Computed values

Calculations on Pb2VO(SeO3)3 in P2_1/c with r²SCAN+U shifted to the HSE06 gap yield a principal index of refraction at λ = 589 nm with vibration direction 10° from c of 2.03, a refractive index at 589 nm for light polarized along b of 2.07 and a principal refractive index at 589 nm (axis close to the bc-plane normal) of 2.11. Calculations on C12H10Mn2N4O10 in P2_1/c with r²SCAN+rVV10 shifted to the HSE06 gap yield a principal refractive index at 589 nm (axis close to the bc-plane normal) of 1.55, a principal index of refraction at λ = 589 nm with vibration direction 3° from c of 1.81 and a refractive index at 589 nm for light polarized along b of 1.83. With r²SCAN shifted to the HSE06 gap, we obtain for SrIrF6·2H2O in P21/c a principal refractive index at 589 nm (axis close to the bc-plane normal) of 1.57, a refractive index at 589 nm for light polarized along b of 1.58 and a principal index of refraction at λ = 589 nm with vibration direction 9° from c of 1.63. With r²SCAN shifted to the HSE06 gap, we obtain for Sc3(SeO3)4F in P6_3 a real part of the refractive index at 589 nm with the electric field perpendicular to c of 1.90 and a refractive index n_c at 589 nm of 1.94.